First-principles data

Q: What does r²SCAN give for the point defect Sr_Y in YNi5 in P6/mmm, hexagonal (1/6 substitution)?
A: The density of states within about 0.4 eV of the Fermi energy is 0.903 states/eV per atom, the near-EF spin polarization is -50.27 % and the maximum atom-resolved spin moment is 0.468 Bohr magnetons.